With optB88-vdW//r2SCAN+rVV10, we obtain for the reaction Mo(NtBu)2(NMe2)2 → Mo(NtBu)(NMe2)2* + NtBu* (Mo(NtBu)2(NMe2)2 = bis(tert-butylimido)bis(dimethylamido)molybdenum) at a full inhibitor layer of acetic acid (bound by AcOH → C2H3O* + O* + ½ H2; 3.9 per nm²) on bare (110) face of molybdenum (1.54 nm² cell) (remark: not checked against measurements; the inhibitors move aside, over an unknown barrier) a reaction energy before product desorption, relative to the separated reactants of -0.95 eV.
Calculations on the Langmuir–Hinshelwood step acac(a) + NH3(a) → Hacac(a) + NH2(a) over Co(0001) (Hacac: acetylacetone (enol), acac: acetylacetonate) with r2SCAN+rVV10//rev-vdW-DF2 (remark: not checked against measurements) yield a reaction energy E_rxn, non-interacting separate adsorbates of 0.78 eV.
With r2SCAN+rVV10//rev-vdW-DF2, we obtain for the reaction C2* → 2 C* on Si-terminated PtSi(011) (axes b < a < c) (remark: not checked against measurements) a reaction energy E_rxn, non-interacting separate adsorbates of 1.69 eV.
With optB88-vdW//rev-vdW-DF2, we obtain for the splitting of CH3NH2* into CH3* and NH2* on the tetragonal WSi2(112) surface with silicon as the outermost layer (remark: not checked against measurements) a reaction energy E_rxn, non-interacting separate adsorbates of -1.33 eV.
Calculations on CH3CH2CH2* → CH3CH2CH* + H* on the N-terminated ε-TaN(10-11) surface with rev-vdW-DF2 (remark: not checked against measurements) yield a reaction energy E_rxn, non-interacting separate adsorbates of -0.54 eV.
With optB88-vdW//r2SCAN+rVV10, we obtain for the reaction Hf(NMe2)4 → Hf(NMe2)3* + NMe2* (Hf(NMe2)4 = tetrakis(dimethylamido)hafnium) at a full inhibitor layer of benzenethiol (bound by PhSH → C6H5* + S* + ½ H2; 1.9 per nm²) on bare Ru(0001) (1.57 nm² cell) (remark: not checked against measurements; the inhibitors move aside, over an unknown barrier) a reaction energy before product desorption, relative to the separated reactants of -0.27 eV.
With optB88-vdW//r2SCAN+rVV10, we obtain for the reaction CF3COOH → O2CCF3* + H* (opening one of the surface's Si-O bonds) on OH-terminated amorphous SiO2 (4.1 OH nm⁻²) (1.45 nm² cell) (remark: not checked against measurements; one patch of a glass that a learned potential made; the slab has a lower form) an E(adsorbed products) − E(separated reactants), with the surface annealed of -0.60 eV.
With RPBE//rev-vdW-DF2, we obtain for the splitting of CHNH* into CH* and NH* on the tetragonal MoSi2(112) surface with silicon as the outermost layer (remark: not checked against measurements; the surface itself rearranges) a reaction energy E_rxn, non-interacting separate adsorbates of -1.15 eV.
With rev-vdW-DF2, we obtain for the reaction Ti(cyclo[CCHCHCHCH])(Cp)* → Ti(Cp)* + cyclo[CCHCHCHCH]* on Al-terminated Al3Ti(110) (remark: this method puts whole depositions too far uphill) a reaction energy E_rxn, non-interacting separate adsorbates of 0.36 eV.
Calculations on the elementary step HCOOH* + Cl* → HCOO* + HCl* on Ir(111) with r2SCAN+rVV10//rev-vdW-DF2 (remark: not checked against measurements) yield a reaction energy E_rxn, non-interacting separate adsorbates of 0.58 eV.
With rev-vdW-DF2//r2SCAN+rVV10, we obtain for the reaction MoF6 → MoF5* + F* at a full inhibitor layer of acetylacetone (enol) (bound by Hacac → C5H7O2* + ½ H2; 3.4 per nm²) on bare TiN(100) (1.78 nm² cell) (remark: not checked against measurements; a product has no bond to the surface, and might desorb; its electronic state is in doubt) a reaction energy before product desorption, relative to the separated reactants of -1.96 eV.
Calculations on SiF2N(CH3)2* dissociation to N(CH3)2* + SiF2* on Si-terminated TiSi2 (C54) (111) with RPBE//rev-vdW-DF2 (remark: not checked against measurements) yield a reaction energy E_rxn, non-interacting separate adsorbates of 0.62 eV.
Calculations on the reaction O-H* + RuCpEt(CO)2 → O-RuEt(CO)2* + CpH (RuCpEt(CO)2 = dicarbonyl(cyclopentadienyl)(ethyl)ruthenium) on amorphous Al2O3 with 7.2 OH per nm² (1.11 nm² cell) with rev-vdW-DF2//r2SCAN+rVV10 (remark: not checked against measurements; one patch of a glass that a learned potential made; the slab has a lower form) yield a reaction energy before product desorption, relative to the separated reactants of -0.13 eV, a ΔEr for non-interacting reactants going to non-interacting products of -0.13 eV and an E_des of the gaseous product of 0.00 eV.
Calculations on Al(C2H5)2Cl* dissociation into Al(C2H5)Cl* and C2H5* on the Al/Sc-terminated Al3Sc(111) surface with optB88-vdW//rev-vdW-DF2 (remark: this method puts whole depositions too far uphill) yield a reaction energy E_rxn, non-interacting separate adsorbates of -0.01 eV.
With r2SCAN on r2SCAN+rVV10 geometries, we obtain for the reaction Si-C + H2 → Si-H + H-C of one molecule with one Si-C bond in H-free amorphous silicon oxycarbide with 9 at.% C (Si42C10O64 model) (at one 1.92 Å bond picked as typical, with the attacked Si bonded to 2 O and 2 C, and the leaving C to 4 Si at angles of 100°, 110° and 113° to the bond) (remark: the same calculation in r2SCAN+rVV10 missed its lab check on reaction energies; the glass is a bond-switching model) a ΔE_rxn (vs. free molecule + empty glass, negative = favourable) of 1.23 eV.
With optB88-vdW//rev-vdW-DF2, we obtain for the reaction of Co(tmeda)Cl2* with Al(CH3)2* to form Co(tmeda)Cl* and Al(CH3)2Cl* on Al/Co-terminated CoAl(110) (tmeda: tetramethylethylenediamine) (remark: this method puts whole depositions too far uphill) a reaction energy E_rxn, non-interacting separate adsorbates of -0.78 eV.